bcc Mo Σ3 (112)[1$\bar{1}$0] symmetric tilt grain boundary containing As solute (one solute per 0.73 nm² of boundary area) was studied in RPBE (remark: the same calculation in r2SCAN missed its lab check), where its E$_{seg}$,min (from a bulk Mo substitutional site, negative if bound) equals -0.37 eV. Fe at the coincidence-site interface joining Mo(001) to TiN(001) (most open Mo site, solute density 1/0.79 nm⁻², coincidence cell 8:9, twist 45°, ε(TiN) = -0.7%, -0.7%) was studied in r²SCAN (remark: not checked against measurements; an idealized interface, with no sites tried inside the TiN), where its segregation energy relative to a substitutional site in bulk Mo (negative = favorable segregation) equals 0.29 eV.